At the PET-MAD-S 1.6 (machine-learned potential) level, As at the Si position in FeB-type lanthanum monosilicide (1/16 substitution) shows a ΔE$_{sub}$ of -0.86 eV.
According to LAK, Sb at the Sn position in ZrSnSSe$_3$ (P3m1) (1/4 substitution) (remark: doubtful: it includes the strain energy of another functional's geometry) has a ΔE$_{sub}$ of 0.91 eV.
At the DFT-PBE level, Zr at the Hf position in HfNb$_2$CN$_2$ (P$\bar{3}$m1) (1/4 substitution) (remark: doubtful: it includes the strain energy of another functional's geometry) shows a ΔE$_{sub}$ of -0.08 eV.
At the WC level, Mo at the Hf position (site 5 of 5) in Hf$_7$TiC$_4$N$_4$ (Pmm2) (1/14 substitution) (remark: doubtful: it includes the strain energy of another functional's geometry) shows a ΔE$_{sub}$ of 3.13 eV.
According to DFT-PBEsol, C at the Se position in Bi$_2$Se (I4$_1$/amd) (1/8 substitution) has a ΔE$_{sub}$ of 3.96 eV.
At the DFT-PBE level, Sb at the Sn position in SnGe$_2$ (P$\bar{3}$m1) (1/8 substitution) shows a ΔE$_{sub}$ of 0.11 eV.
According to r2SCAN+rVV10, Sn substituting for Sb in a sheet of ScSbSeTe2 (1 in 7) (remark: doubtful: it includes the strain energy of another functional's geometry) has a ΔE$_{sub}$ of -0.35 eV.
At the DFT-PBEsol level, Zn at the Ni position in TiNiSi$_2$ (Pmmm) (1/8 substitution) shows a ΔE$_{sub}$ of 0.78 eV.
At the PET-OMAD-S (machine-learned potential) level, As at the Ge position (next to 1 Ge and 3 Sn) in ordered Ge$_{0.75}$Sn$_{0.25}$ (P3m1) (1/27 substitution) shows a ΔE$_{sub}$ of -0.08 eV.
At the DFT-r2SCAN level, Ti at the Zr position in ordered Hf$_{0.5}$Zr$_{0.5}$N (P$\bar{6}$m2) (1/9 substitution) shows a ΔE$_{sub}$ of 0.49 eV.
According to PET-OMAD-S+D3(BJ) (machine-learned potential), Cl at the Se position (site 2 of 3) in ordered GaTe$_{0.25}$Se$_{0.75}$ (P3m1) (1/12 substitution) has a ΔE$_{sub}$ of 0.36 eV.
According to rev-vdW-DF2, Bi at the Te position in MoSeTe (P$\bar{6}$m2) (1/8 substitution) has a ΔE$_{sub}$ of 1.25 eV.
According to DFT-PBEsol, Bi at the Ge position (6-fold site) in Ge$_2$SiN$_4$ (Imma) (1/8 substitution) has a ΔE$_{sub}$ of 5.71 eV.
At the MACE-MPA-0 (machine-learned potential) level, P at the C position (site 3 of 5) in ordered Sn$_{0.2}$Si$_{0.8}$C (Cm) (1/15 substitution) shows a ΔE$_{sub}$ of 1.39 eV.
At the PET-OMat-S+D3(BJ) (machine-learned potential) level, Mg substituting for Al in layered hexagonal AlN (P63/mmc) (1 in 16) shows a ΔE$_{sub}$ of 2.02 eV.
According to PET-MAD-S 1.6 (machine-learned potential), Al at the Zn position in ordered Hg$_{0.5}$Zn$_{0.5}$Te (R3m) (1/7 substitution) has a ΔE$_{sub}$ of 0.07 eV.